tetragonal SrHfO3 (space group I4/mcm), +1.5% biaxial strain in the (110) plane
functional: PBEsol
energy difference ΔE with respect to the unstrained lattice: 7.199 meV/atom
mean in-plane stress (negative in compression): 5.543 GPa

ordered Cd<sub>0.5</sub>Zn<sub>0.5</sub>Te (space group #25), +2% (001) biaxial strain, out-of-plane dimension fixed
functional: PET-OMat-S (machine-learned potential)
energy difference ΔE with respect to the unstrained lattice: 6.333 meV/atom
mean in-plane stress (negative in compression): 1.486 GPa